Task: estimate the r²SCAN result for an O atom (bonded to 3 In; 3.38 Å from the defect) at an O vacancy holding one H (charge -1; as H on metal; the missing O was bonded to 2 In and 1 Zn; nearest metals In at 1.4 Å, In at 2.4 Å, Zn at 2.6 Å, Ga at 3.1 Å and In at 3.7 Å) in amorphous InGaZnO4 of low density (4.75 g/cm³) (remark: not checked against measurements; a learned potential made the glass; metals trap two of the electrons, and in HSE06 such forms are almost never as stable as charge +1; without the cell's charged background, about 0.2 eV higher per unit of positive charge; with the core hole its sign may differ).
Answer: O 1s binding energy shift in the initial-state approximation, relative to the O mean in the pristine film -0.06 eV and defect-induced initial-state shift in the O 1s binding energy of the same atom -0.09 eV